Calculated properties

We ran r2SCAN+rVV10 on the reaction O-H* + HfBr4 → O-HfBr3* + HBr (first ligand exchange) on silanol-terminated SiO2(101) in the α-cristobalite structure, α_OH = 4.9 OH/nm² (single silanols only) (1.63 nm² cell) and found that its length of the new Hf-O bond in the product is 1.91 Å.